wurtzite gallium mononitride (space group P63mc, No. 186), complex of N-site P and Ga-site Cd, charge 0, spin 1/2, about Cs symmetry, nucleus: Ga with 3 N at 1.92 to 1.94 Å and 1 P at 2.22 Å, 2.22 Å from the atom with the most spin, mean of 2 alike by PBEsol on HSE06 geometries → ⁶⁹Ga nuclear quadrupole coupling eQV_zz/h 9.57 MHz, Voronoi spin population of the atom 0.008 electrons